[DFT-r2SCAN] ScIr3B2 (space group P6/mmm, no. 191) (remark: the magnetic order is undecided): net magnetization = 0.06 μB/atom
[DFT-PBE] alpha-MnAs (space group P63/mmc): net magnetization = 1.43 μB/atom [experiment: saturation moment per atom = 1.7 μB (NiAs type)]
[DFT-r2SCAN] Ba(BrO3)2 (space group Fdd2, no. 43): net magnetization = 0.00 μB/atom
[DFT-r2SCAN] ordered Na0.5Li0.5SrH3 (space group P2_1/c, no. 14): net magnetization = 0.00 μB/atom